Simulation summary

Compound & Symmetry & System & Functional & Remark & Result \\
\hline
ScGa$_{2}$AlO$_{6}$ & R$\bar{3}$, no. 148 & - & SCAN & - & calculated E$_{gap}$ 4.5 eV \\
NaScMnCl$_{6}$ & P312, no. 149 & - & DFT-PBEsol & without LO-TO splitting & highest Γ-point phonon frequency 306 cm^-1 \\
CsAuCaTe$_{2}$ & Cmme, no. 67 & - & hybrid DFT (HSE06) & - & theoretical density 5.019 g cm⁻³; mean distance to the closest neighbouring atom 2.946 Å; unit-cell parameter a 7.899 Å; lattice parameter b 17.01 Å; unit-cell parameter c 6.158 Å; avg. NN distance at the Ca site (4 neighbors) 3.106 Å \\
W$_{4}$AlGe & I422, no. 97 & - & hybrid DFT (HSE06) & - & elastic stiffness coefficient c$_{33}$ 415.2 GPa; elastic stiffness coefficient c$_{44}$ 133.5 GPa; ν$_{H}$ 0.313; longitudinal wave velocity of the polycrystalline aggregate 5.280 km s⁻¹; shear sound speed (polycrystalline) 2.756 km s⁻¹; elastic Debye temperature θ$_{D}$ 371.6 K \\
HfCl$_{3}$Br & Pmn2$_{1}$, no. 31 & - & rVV10 & - & lowest Γ-point phonon frequency excluding acoustic modes (imaginary reported as negative) 33.77 cm^-1 \\
HfNbSi$_{4}$C$_{6}$ & Cm, no. 8 & - & DFT (r2SCAN) & - & electronic DOS in a window of about ±0.4 eV centered on the Fermi energy 0.298 states/eV per atom \\
A15 Nb$_{3}$Bi & - & - & DFT-PBEsol & - & atomic volume 19 A^3/atom \\
CdZn$_{2}$Te$_{3}$ & Cmc2$_{1}$, no. 36 & - & PET-MAD-S 1.6 (machine-learned potential) & - & atomic volume 31 A^3/atom \\
Cs$_{2}$NaLiTe$_{2}$ & P$\bar{4}$m2, no. 115 & - & DD-PBE0+SOC & - & calculated E$_{gap}$ 3.3 eV \\
TaNbAsP & Pc, no. 7 & +1.5% biaxial strain in the (010) plane, other dimensions held & SOGGA & without LO-TO splitting & highest Γ-point phonon frequency 369 cm^-1 \\
TaW$_{2}$Mo$_{3}$ & P4/mmm, no. 123 & - & hybrid DFT (HSE06) & - & lowest Γ-point phonon frequency excluding acoustic modes (imaginary reported as negative) 95.07 cm^-1 \\
AuAlS$_{2}$ & R$\bar{3}$m, no. 166 & - & DFT-PBEsol & - & long-wavelength index of refraction (isotropic average) 2.852 \\